Computed values

When a surface Ru atom (bonded to 10 Ru; 0.7 Å below the surface's top heavy atom; one of 8 alike) of bare Ru(10-10) is calculated with r2SCAN ΔSCF on r2SCAN+rVV10 geometries, the Ru 3d5/2 core-level binding energy relative to E$_F$ (calibrated against one experimental peak) is 279.85 eV, the binding energy offset of the ruthenium 3d5/2 photoemission peak from the substrate's own peak is -0.14 eV, the initial-state contribution to the Ru 3d5/2 core-level shift relative to the substrate peak is -0.03 eV and the Ru 3d5/2 final-state shift vs. the substrate line is -0.11 eV.